Formula; Space group; System; Method; Remark; Result
K3TaNb2O9; P4mm; +1.5% shear strain between [110] and [001]; PET-OMat-S (machine-learned potential); doubtful: the cells may differ in a second way, such as a distortion that only some of them made, so their differences needn't come from the stated change; energy relative to the unstrained cell -0.129 meV/atom
Sr3HfZr2O9; P4/mmm; -1% uniaxial strain along [001]; PET-OMat-S (machine-learned potential); -; "energy relative to the unstrained cell 1.358 meV/atom; uniaxial stress, positive in tension -3.051 GPa"
Li4TaBiV2O12; R3; (0001)-plane biaxial strain: +1.6%; optB86b-vdW+U; doubtful: it includes the strain energy of another functional's geometry; energy relative to the unstrained cell 2.087 meV/atom
SnGe4SSe4; C2/m; (001)-plane biaxial strain: +0.5%; PBEsol; -; "energy relative to the unstrained cell 0.401 meV/atom; mean in-plane stress, positive in tension 0.664 GPa"